According to r²SCAN+rVV10, In6Ga6PN9As2 [No. 156] (middle pair) has an energy of the pair relative to the two isolated defects of -0.372 eV.
At the optB88-vdW level, LaYP2 [No. 166] shows a density of electronic states g(E) within roughly 0.4 eV on either side of the Fermi level of 0.150 states/eV per atom.
According to PBEsol, Nb2PtNi [No. 139] has a density of electronic states g(E) within roughly 0.4 eV on either side of the Fermi level of 0.738 states/eV per atom.
At the HSE06 level, Ru(Cd) in cadmium silicon phosphide chalcopyrite (1 in 8) shows a theoretical ε(lowest unoccupied) − ε(highest occupied) of 0.000 eV.